Simulation summary

r2SCAN+rVV10 with independent particles and HSE06's gap gives ordered Mg0.25Cd0.75Se (P-43m) (gap: HSE06, wavelength: 589, thickness: 500) a polarization anisotropy of the absorption onset of 0.00 eV, an optical absorption coefficient α at 589 nm of 2.00 per μm, a photovoltaic efficiency limit for an absorber thickness of 500 nm of 21.0 % and an ε_∞ (IPA) of 5.59.
r2SCAN with independent particles and G0W0's gap gives La2NBr2F (Ibam) (gap: G0W0, wavelength: 589, thickness: 500) a polarization anisotropy of the absorption onset of 0.22 eV, an optical absorption coefficient α at 589 nm of 0.00 per μm, a photovoltaic efficiency limit for an absorber thickness of 500 nm of 0.0 %, an ε_∞ (IPA) of 4.14 and an Abbe number V_d of 33.6.
r2SCAN with independent particles and HSE06's gap predicts that BiO(CH4N2)(CH4PO3N2)(CH5PO3N2)2(OH)2 (P1) (gap: HSE06, wavelength: 589, thickness: 500) has a polarization anisotropy of the absorption onset of 0.33 eV, an optical absorption coefficient α at 589 nm of 0.00 per μm, a photovoltaic efficiency limit for an absorber thickness of 500 nm of 0.2 %, an ε_∞ (IPA) of 2.87 and an Abbe number V_d of 25.1.
r2SCAN with independent particles and HSE06's gap predicts that wurtzite-stannite Cu2MgSiS4 (gap: HSE06, wavelength: 589, thickness: 500) has a polarization anisotropy of the absorption onset of 0.20 eV, an optical absorption coefficient α at 589 nm of 0.00 per μm, a photovoltaic efficiency limit for an absorber thickness of 500 nm of 2.3 %, an ε_∞ (IPA) of 5.69 and an Abbe number V_d of 15.7.